Calculated properties

## SrIn2O4 (P21/m)
AK13 results
ε∞ (isotropic average): 3.523
direction-averaged n(0): 1.877

## Cs₆OTeS (P3m1, no. 156)
r2SCAN+D4 results
ε∞ (isotropic average): 3.967
direction-averaged n(0): 1.992
refractive index difference ne − no: 0.009